Computed values

With r²SCAN, we obtain for Ag at the coincidence interface of Ru(0001) with Si-terminated 3C-SiC(111) (most stable site, one solute atom per 0.76 nm², matched at 4:3 surface cells, rotated by 30°, SiC strained by 1.4% and 1.4%) (remark: an idealized interface, with no sites tried inside the SiC) a distance from the Ag solute to the nearest Si atom of 2.43 Å, a distance from the Ag solute to the nearest Ru atom of 2.74 Å, a distance from the Ag solute to the nearest C atom of 3.23 Å, a Bader charge of solute Ag of -0.26 e, a local magnetic moment of the Ag solute from Hirshfeld analysis of 0.00 μ_B and an Ag solute Voronoi volume of 15.1 Å3. With HISS, we obtain for a V_As–H complex near the interface of Al2O3 with As-terminated In0.5Ga0.5As(001) (in the In0.5Ga0.5As, 1.1 Å away from interface 1 with Al2O3, top (001) face, arsenic termination) (remark: one site in one model; shallow levels aren't counted) a stable charge state across the In0.5Ga0.5As band gap of 2 e.